Co interstitial at the perfect screw (0°) dislocation in silicon in Fd-3m (Burgers vector 1/2⟨110⟩, line along ⟨110⟩, core structure: glide set, reconstructed with a double period, one defect per 15.4 Å of line) was studied in r²SCAN (remark: this method missed its lab check; for the charge and state that HSE06 prefers; the clean core has a lower form, which was corrected for), where its defect–dislocation binding energy for q = +1, positive for attraction equals 0.10 eV, its defect–dislocation binding energy for q = 0, positive for attraction equals 0.62 eV and its defect–dislocation binding energy for q = -1, positive for attraction equals 1.06 eV.

The Vac_O–Ge_Si center in quartz (silica) in P3_221 (spin-polarized, total moment 0 μB at charge state +2 and 1 μB at charge state +1) was studied in HSE (remark: one charge is never the lowest (negative U); an unsure charge correction; such energies were too low in their lab check), where its vertical emission energy for radiative capture of an electron by the defect in charge state +2 equals 2.44 eV, its vertical excitation energy from the defect level to the CBM, initial charge state +1 equals 7.64 eV, its photon energy of vertical emission on hole capture at charge +1, if radiative equals 0.18 eV and its vertical optical transition energy for hole ionization at q = +2 equals 5.39 eV.

B2H6 adsorbed on hydroxylated m-HfO2(001), 7.6 bridging OH nm⁻² (non-dissociative adsorption, θ = 0.95 nm⁻²) was studied in r2SCAN+rVV10 (remark: at best metastable, as a reacted form is lower in r2SCAN+rVV10), where its substrate deformation energy E_def,sub equals 0.02 eV, its adsorbate distortion energy equals 0.01 eV, its interaction energy of adsorbate and substrate frozen in their adsorbed geometries equals -0.46 eV and its nonlocal dispersion contribution to the adsorption energy equals -0.21 eV.

Within r2SCAN+rVV10, Au_6/1T-SnS2 (monolayer) (lowest total energy among the structures sampled, no cluster-surface reaction) (remark: this method missed its lab check) is found to have a formation energy per atom relative to the bulk metal of 1.28 eV, a cluster binding energy per atom with respect to atoms in vacuum (> 0 if bound) of 2.54 eV, an energy cost of dividing into two surface-bound clusters with 4 and 2 atoms of 1.77 eV and an energy cost of dividing into two surface-bound clusters with 3 and 3 atoms of 1.06 eV.

One impact of a neutral 35 eV Ar atom on free h-BN monolayer in vacuum (incident along the normal, aimed at a point 0.1 Å from the middle of the widest gap between the top atoms, on a line that passes 1.35 Å from N at the top and 1.38 Å from B at the top, slab at 0 K, depths below the host's highest atom, negative above it) was studied in r2SCAN molecular dynamics (remark: one trajectory, not a mean), where its instantaneous projectile kinetic energy (t = 66.9 fs) equals 0.77 eV, its instantaneous projectile kinetic energy (t = 92.5 fs) equals 1.57 eV and its instantaneous projectile kinetic energy (t = 114.2 fs) equals 1.93 eV.

polar orthorhombic (Pca21) ZrO2 with Ce on 12.5% of the cation sites ((111) film at -2% biaxial strain, one quasi-random Zr28Ce4O64 cell, uniform polarization reversal with the polar and spacer layers swapping roles) was studied in HSE06 on r2SCAN+rVV10 geometries, where its calculated band gap E_g (at the transition state) equals 4.05 eV.

O-doped cubic BN (F-43m) with 6.25% of the N sites substituted (5.3×10²¹ cm⁻³) (non-SOC calculation, ordered array of neutral impurities, host at its undoped r2SCAN lattice constants) was studied in HSE06 on r2SCAN geometries (remark: this method missed its lab check), where its calculated band gap change of the undoped host at the same electron concentration in a jellium background equals -0.188 eV, its optical effective mass of the undoped host with the same number of electrons added in a jellium background equals 0.452 mₑ and its bare plasma frequency ω_p of the dopant-free host with equally many electrons in jellium equals 4.03 eV.

Within r²SCAN, an O atom (bonded to 1 Ga and 2 Zn; 1.72 Å from the defect) at interstitial H (charge -1; as a hydroxyl; nearest metals Ga at 2.4 Å, Ga at 2.5 Å, Zn at 2.8 Å, Ga at 2.8 Å and Zn at 3.3 Å) in gallium zinc oxide (amorphous, 1 Ga per 2 Zn) (remark: not checked against measurements; a learned potential made the glass; it may ionize in a larger cell; metals trap two of the electrons, and in HSE06 such forms are almost never as stable as charge +1; includes a lasting rearrangement of the glass; without the cell's charged background, about 0.2 eV higher per unit of positive charge; with the core hole its sign may differ) is found to have an initial-state O 1s core-level binding energy shift relative to the O average in the defect-free film of 0.01 eV and an O 1s binding energy shift in the initial-state approximation, relative to the same atom without the defect of 0.45 eV.

Within rev-vdW-DF2, the reaction chd* → cyclo[CH2CHCHCHCHCH]* + H* on Ru(0001) precovered with 1.9 (MeCp) per nm² (1.59 nm² cell, chd: 1,3-cyclohexadiene) (remark: this method missed its lab check on clean surfaces' barriers; the clean surface's cell may differ in width) is found to have a ΔE_TS relative to the clean surface (gas-phase reference for both) of 0.58 eV.

Cl_i in amorphous In2O3 (average over sites, Fermi energy at the conduction band bottom, with respect to ½Cl2) was studied in DD-PBE0 (remark: a learned potential made the glass; not checked against measurements), where its defect formation energy E^f[X^q] for q = -1 equals -0.55 eV.

Within ωB97X-D3(BJ), the gas-phase protolysis Si(CH3)3(N(CH3)2) + CH3C(O)OH → Si(CH3)2(N(CH3)2)(OC(CH3)(O)) + CH4 is found to have a r_Si–O (new bond in product 1) of 1.72 Å, a BO_Mayer(Si–O) of the new bond in product 1 of 1.01, a partial atomic charge (Hirshfeld) on Si in product 1 of 0.46 e, a H-C distance (new bond, second product) of 1.10 Å and a Mayer bond order of the new H-C bond in the second product of 1.00.

A Re_Mg center in MgZnSe2 in P-4m2 (ordered alloy, Δμ_Re = 0 eV and Δμ_Mg = 0 eV relative to the elemental phases) was studied in r2SCAN+rVV10 with HSE06 band edges (remark: not checked against measurements), where its energy of formation for net charge +2 with the electron chemical potential at the VBM equals 3.26 eV, its energy of formation for net charge +1 with the electron chemical potential at the VBM equals 4.23 eV, its energy of formation for net charge -1 with the electron chemical potential at the VBM equals 9.49 eV, its energy of formation for net charge -2 with the electron chemical potential at the VBM equals 12.94 eV and its formation energy with the Fermi level at midgap equals 5.70 eV.

Within HISS, a F_C center in 3C-silicon carbide (spin-polarized, total moment 0 μB at charge state +3 and 1 μB at charge state +2) is found to have a mass-weighted structural difference ΔQ = (Σ m_i ΔR_i²)^½ between charge states +3 and +2 of 0.57 amu^½ Å and a maximum displacement of any atom between the q = +3 and q = +2 geometries of 0.10 Å.

Within r²SCAN, an In atom (bonded to 6 O; 3.97 Å from the defect) at an O vacancy (charge +2; the missing O was bonded to 2 In and 2 Ga; nearest metals In at 2.1 Å, Ga at 2.2 Å, In at 2.2 Å, Ga at 2.5 Å and Ga at 3.7 Å) in indium gallium oxide (amorphous, 2 In per 1 Ga) (remark: not checked against measurements; a learned potential made the glass; without the cell's charged background, about 0.2 eV higher per unit of positive charge; with the core hole its sign may differ) is found to have an initial-state In 1s core-level binding energy shift relative to the In average in the defect-free film of -0.20 eV and an In 1s binding energy shift in the initial-state approximation, relative to the same atom without the defect of 0.01 eV.

Within LAK on r2SCAN geometries, an O atom (bonded to 2 In and 2 Zn; 3.61 Å from the defect) at an O vacancy (charge 0; the missing O was bonded to 2 In and 2 Zn; nearest metals Zn at 1.7 Å, In at 2.1 Å, In at 2.1 Å, Zn at 2.7 Å and Zn at 3.3 Å) in indium zinc oxide (amorphous, 1 In per 2 Zn) (remark: such values missed their lab check; a learned potential made the glass; it may ionize in a larger cell) is found to have a ¹⁷O NMR quadrupolar coupling parameter C_Q of 2.24 MHz.

The Sc_Hf–F_O center in HZO in Pc (polar orthorhombic phase, Hf and Zr in alternate (001) planes, charge +1, spin 1/2, on the O site with 2 Hf and 1 Zr at a mean 2.11 Å, about C1 symmetry, nucleus: O with 2 Zr at 2.06 to 2.15 Å and 1 Hf at 2.13 Å, 2.68 Å from the atom with the most spin) was studied in HSE (remark: a lower, rearranged state exists), where its p-projected spin magnetization within the atom's PAW sphere equals 0.033 electrons.

the gas-phase dissociative ionization e⁻ + PhPO3H2 → Ph + PO(OH)2⁺ + 2 e⁻ (parent molecule: phenylphosphonic acid) was studied in CCSD(T)//ωB97X-D3(BJ) (remark: not checked against measurements), where its thermodynamic threshold energy at 0 K equals 12.47 eV.

Si–N bond rupture upon HF attack on the silicon nitride model compound SiF3-NHSiH3 in aqueous media (microsolvated with 1 extra H2O, 1 mol·L⁻¹ etchant, associative (via adduct)) was studied in PBE0-D3(BJ)/SMD//B3LYP-D4 (remark: this method missed its lab check), where its reactant-complex free energy at 25 °C, referenced to the free reactants equals 23.2 kJ/mol, its G(TS1) − G(separated reactants) for Si–F bond formation with H transfer at 25 °C equals 34.5 kJ/mol, its Gibbs energy change from the separated reactants to the first intermediate (adduct) at 25 °C equals 31.1 kJ/mol, its ΔG(separated reactants → TS2) at 25 °C (H transfer) equals 52.3 kJ/mol, its Gibbs free energy of the second intermediate (adduct) relative to the separated reactants at 25 °C equals -25.5 kJ/mol and its free-energy change at 25 °C on going from the isolated reactants to the third transition state (formation of the Si-O bond) equals -12.6 kJ/mol.

Ir_i in amorphous Sc2O3 (in the +3 charge state, mean over the most stable site of each cell) was studied in r²SCAN (remark: this method missed its lab check; a learned potential made the glass), where its separation of the iridium atom from its closest neighbor equals 1.93 Å.

Within HSE06 on r2SCAN geometries, an In atom (bonded to 5 O and 1 H; to 5 O without the defect; 2.24 Å from the defect) at an O vacancy with one H 2.7 Å away (charge -1; as H on metal; the missing O was bonded to 1 In, 1 Ga and 1 Zn; the metals nearest to the vacant site are Ga at 1.6 Å, Zn at 1.7 Å, In at 2.3 Å, Zn at 3.2 Å and Zn at 3.7 Å) in amorphous In-Ga-Zn oxide (In:Ga:Zn = 5:1:6) (remark: such values missed their lab check, which had only other elements; a learned potential made the glass; it may ionize in a larger cell; metals trap two of the electrons, and in HSE06 such forms are almost never as stable as charge +1) is found to have a QCC C_Q for In-115 of 202 MHz.

Fe on In's site in zinc-blende InP in F-43m (charge -1, spin 2, about D2d symmetry) was studied in HSE, where its spin population summed over all Fe atoms equals 3.67 electrons, its spin population summed over all In atoms equals 0.13 electrons and its spin population summed over all P atoms equals 0.20 electrons.

Sb replacing B at the coherent twin interface with (111) twin plane in boron phosphide in F-43m (rotation twin, q = 0) was studied in PBEsol on rescaled r2SCAN geometries (VASP) (remark: not checked against measurements; a lower structure may be missing), where its E_seg at the site nearest the fault plane, negative for binding equals 0.112 eV and its ΔE_seg (most favorable site near the fault, negative = segregation favored) equals -0.094 eV.

Within HSE, a Ta_Ga center in ZB gallium arsenide (minimum-energy configuration at every charge state) is found to have a triply degenerate eigenvalue of the elastic dipole tensor (q = +2, E_F = E_v, > 0 for dilatation of the crystal) of 5.4 eV.

A Fe_Ge center in argutite (germanium dioxide) (total spin moment of 2 μB in the 0 charge state and 3 μB in the -1 charge state, with a metastable structure in the -1 charge state) was studied in HISS (remark: a lower electronic state was found; such values missed their lab check), where its emission bandwidth at 0 K for electron capture by a center of charge 0 equals 0.73 eV.